Simulation summary

Si, substitutional Be atom, charge -1, spin 1/2, about C3v symmetry, nucleus: Si with 1 Be at 2.20 Å and 3 Si at 2.35 to 2.37 Å, 3.65 Å from the atom with the most spin, mean of 3 alike
functional: PBEsol on HSE06 geometries
remark: probably depends on the cell's size; the isotropic part lacks core polarization
²⁹Si isotropic hyperfine coupling constant: -3.87 MHz
²⁹Si anisotropic HFCC A_aniso (A∥ = A_iso + 2A_aniso): -2.53 MHz